formula; space group; case; functional; remark; result
Zn3InAlO6; R3m; uniaxially strained by -2.4% along [1-100]; DFT (r2SCAN); -; theoretical VBM–CBM gap 1.8 eV
AlS; -; sheet, on the lattice of GaS; optB88-vdW; without LO-TO splitting; highest phonon wavenumber at q = 0 (without LO–TO splitting) 487 cm-1